First-principles data

Bi3SbTe6 (R-3m, rhombohedral), point defect B_{i}, an ordered alloy
functional: DD-RSH-CAM
distance between B and its nearest neighbor Te in the +3 charge state: 2.28 Å
distance between B and its nearest neighbor Te in the +1 charge state: 2.31 Å